{"compound": "Ge2LaPd2", "space_group": "I4/mmm", "system": "(100)-oriented surface, 6.6 Å thick film", "method": "PBEsol+SOC", "work function [eV]": 4.00}
{"compound": "NiSi2", "space_group": "Fm-3m", "system": "(111) surface, 9.3 Å film", "measured": "NiSi2 (Fm-3m): work function = 5.03 eV", "method": "DFT (PBEsol)", "work function [eV]": 4.53}
{"compound": "ordered NiSe0.5Te0.5", "space_group": "P4mm", "system": "two-dimensional crystal, 2-layer-thick film", "method": "DFT (LDA)", "remark": "doubtful", "work function [eV]": 5.08}
{"compound": "Ag3Sb", "space_group": "Pmmn", "system": "(100)-oriented surface, 9.6 Å thick film", "method": "PBE+D3(BJ)", "work function [eV]": 4.29}
{"compound": "Fe3Ga", "system": "(111)-oriented slab, around 8 angstroms thick, outermost iron swapped out for nickel", "method": "DFT (LDA)", "work function [eV]": 4.85}
{"compound": "CoNiSi4", "space_group": "R-3m", "system": "(11-20)-oriented surface, 5.7 Å thick film", "method": "DFT (PBE)", "work function [eV]": 4.84}
{"compound": "AuHf2", "system": "(110)-oriented slab, film thickness ~9 Å", "method": "DFT (r2SCAN)", "work function [eV]": 4.00}
{"compound": "TaNbC2", "space_group": "P-6m2", "system": "(11-20) surface, 6.1 Å film", "method": "DFT (PBE)", "work function [eV]": 3.79}